DFT results

Calculations on the (31-1) surface of Pb2(SO4)F2 (C2/c) (ending in PbO3F over S) with r²SCAN yield a half the trace of the surface stress tensor (tensile positive) of 0.7 N/m.
With r2SCAN+rVV10, we obtain for the (101) surface of Ba4AuGa (P4/mmm) (ending in 2 Ba over AuGa) a half the trace of the surface stress tensor (tensile positive) of -0.1 N/m.
With r²SCAN, we obtain for the (001) surface of stannite copper cadmium tin selenide (I-42m) (top layer a half layer of Cu, then 2 Se) a half the trace of the surface stress tensor (tensile positive) of 0.1 N/m.
With r²SCAN, we obtain for the (011) surface of ErZn2 (Imma) (top layer ErZn, then Zn) a half the trace of the surface stress tensor (tensile positive) of 0.8 N/m.
Calculations on the (10-14) surface of CsEuS2 (R-3m) (top layer S, then CsEu) with r2SCAN+rVV10 yield a half the trace of the surface stress tensor (tensile positive) of 0.5 N/m.
Calculations on the (110) surface of Y4C5 (Pbam) (ending in C over C and Y) with r²SCAN yield a half the trace of the surface stress tensor (tensile positive) of -0.4 N/m.
Calculations on the (001) surface of RbSb2(PO4)(SO4)2 (P-1) (top layer a half layer of O, then S, 2 O, a half layer of O and Rb) with r²SCAN yield a half the trace of the surface stress tensor (tensile positive) of 0.3 N/m.
With r²SCAN, we obtain for the (110) surface of NiGaGe (F-43m) (top layer a half layer of NiGaGe, then NiGaGe) a half the trace of the surface stress tensor (tensile positive) of 1.2 N/m.
Calculations on the (101) surface of NbSiAs (P4/nmm) (top layer As, then Si) with r²SCAN yield a half the trace of the surface stress tensor (tensile positive) of 1.9 N/m.
With r²SCAN, we obtain for the (001) surface of Sc2MgPd4Al (P4/mmm) (top layer a half layer of ScMg, then 2 Pd) a half the trace of the surface stress tensor (tensile positive) of 1.3 N/m.
With r²SCAN, we obtain for the (001) surface of PrRuSn (Pnma) (ending in Pr over Sn) a half the trace of the surface stress tensor (tensile positive) of 0.9 N/m.
Calculations on the (110) surface of Y2B3C2 (Cmmm) (ending in Y over B) with r²SCAN yield a half the trace of the surface stress tensor (tensile positive) of 0.8 N/m.
With r²SCAN, we obtain for the (20-1) surface of La2AgP2O (C2/m) (top layer La, then P) a half the trace of the surface stress tensor (tensile positive) of 1.8 N/m.
Calculations on the (001) surface of Ti2GeSi (P21/m) (top layer Ge, then Ti) with r²SCAN yield a half the trace of the surface stress tensor (tensile positive) of 2.6 N/m.
Calculations on the (110) surface of Cr2GeS4 (Fd-3m) (top layer a half layer of Cr, then S) with r²SCAN yield a half the trace of the surface stress tensor (tensile positive) of 1.5 N/m.
With r²SCAN, we obtain for the (001) surface of CoTi2S4 (C2/m) (top layer S, then Ti) a half the trace of the surface stress tensor (tensile positive) of 0.7 N/m.
With r²SCAN, we obtain for the (0001) surface of hexagonal Mn5Si3 (top layer a half layer of Mn, then Mn3Si3) a half the trace of the surface stress tensor (tensile positive) of 0.2 N/m.
Calculations on the (11-2) surface of Y6P2Se3S (C2/m) (top layer Y6P2Se3S, then Y6P2Se3S) with r²SCAN yield a half the trace of the surface stress tensor (tensile positive) of 1.4 N/m.
With r²SCAN, we obtain for the (001) surface of CoIr (I41/amd) (top layer CoIr, then CoIr) a half the trace of the surface stress tensor (tensile positive) of 2.9 N/m.
Calculations on the (10-110) surface of Hf4NbC5 (R-3m) (ending in Hf4NbC5 over Hf4NbC5) with r²SCAN yield a half the trace of the surface stress tensor (tensile positive) of 3.2 N/m.
With r²SCAN, we obtain for the (001) surface of Ba2PtO3 (Immm) (top layer O, then Ba) a half the trace of the surface stress tensor (tensile positive) of 2.2 N/m.
Calculations on the (10-11) surface of PuGa2 (P6/mmm) (top layer Ga, then Pu) with r²SCAN yield a half the trace of the surface stress tensor (tensile positive) of 1.0 N/m.
With r²SCAN, we obtain for the (010) surface of Np (neptunium) (Pnma) (top layer Np, then Np) a half the trace of the surface stress tensor (tensile positive) of 1.9 N/m.
With r2SCAN+rVV10, we obtain for the (041) surface of Sr5Al2As6 (Pbam) (top layer Al, then As) a half the trace of the surface stress tensor (tensile positive) of 0.5 N/m.